* V3Mn2Ru (P-3m1): DFT-r2SCAN crystallographic density Dx 7.47 g/cm3, E_coh per atom 4.72 eV per atom, N(EF) 0.536 per eV per atom
* La3NI3 (P21/m): r2SCAN+rVV10 crystallographic density Dx 6.21 g/cm3, energy relative to the most stable decomposition products 53 meV atom⁻¹, E_coh per atom 4.71 eV per atom, N(EF) 0.43 per eV per atom
* Pb8CrTi7O24 (Pm-3m): DFT-HSE06 crystallographic density Dx 8.41 g/cm3
* rock-salt PbS: r2SCAN+rVV10 crystallographic density Dx 7.56 g/cm3, energy relative to the most stable decomposition products -355 meV atom⁻¹, E_coh per atom 3.74 eV per atom [measured: density = 7.59 g/cm³ (298 K), cohesive energy = 574.2 kJ/mol (298.15 K, atomisation enthalpy at 298 K)]
* GdPdZn (P-62m): r2SCAN+rVV10 crystallographic density Dx 9.32 g/cm3, energy relative to the most stable decomposition products 12 meV atom⁻¹, E_coh per atom 4.18 eV per atom, N(EF) 0.66 per eV per atom
* YScO2(O2) (Cm): DFT-r2SCAN crystallographic density Dx 4.67 g/cm3, energy relative to the most stable decomposition products 77 meV atom⁻¹, E_coh per atom 6.39 eV per atom
* Sc4TaN5 (I4/m): DFT-r2SCAN crystallographic density Dx 6.48 g/cm3, energy relative to the most stable decomposition products 25 meV atom⁻¹, E_coh per atom 6.84 eV per atom, N(EF) 0.22 per eV per atom
* Th3Sn2N2 (C2/m): DFT-r2SCAN crystallographic density Dx 9.14 g/cm3, energy relative to the most stable decomposition products -47 meV atom⁻¹, E_coh per atom 6.18 eV per atom, N(EF) 0.16 per eV per atom